First-principles data

Compound	Symmetry	System	Method	Result
HfZrGe₂O₈	I-4m2	-	RPBE	directional harmonic mean hole mass ⟨1/mh*⟩⁻¹ 2.496 m₀
Cs3RbSe6	Cm	-	DFT-PBEsol	directional harmonic mean hole mass ⟨1/mh*⟩⁻¹ 1.485 m₀; enthalpy of mixing ΔH_mix from the Cmc21 end members Rb₂Se₃ and Cs₂Se₃ 5.255 meV atom⁻¹
Ba₂SrCaTi₄O₁₂	Imm2	-	DFT (LDA)	directional harmonic mean hole mass ⟨1/mh*⟩⁻¹ 1.153 m₀; highest Gamma-point phonon wavenumber of the calculated cell 834.2 cm⁻¹
GaTeCl	Pnnm	sheet, 3 layers	r²SCAN+D3(BJ)	directional harmonic mean hole mass ⟨1/mh*⟩⁻¹ 0.335 m₀